Computed values

compound; system; functional; remark; adsorption energy before reaction (negative if bound) [eV]; ΔE from the separated reactants to the product [eV]
Si0.5Ge0.5(100)(2×1) with one H per dimer atom; etch step H2O2(g) → H2O (near the surface, with no covalent bond to it) + O (on the site's own Si and its neighbour Ge), with the surface's Si-Ge (the named bond) parted (the first reaction of H2O2 near the Si-Ge dimer bond of (*Ge)(*GeH)(*Si)SiH), Si site with initial d(Si–H) = 1.49 Å, d(Si–Si) = 2.36 Å, d(Si–Ge) = 2.40, 2.45 Å, 1.22 nm² supercell; HSE06-D3(BJ)//r2SCAN+rVV10 with a ωB97M-V cluster correction; "not checked against measurements; one random arrangement of the alloy"; -0.24; -4.83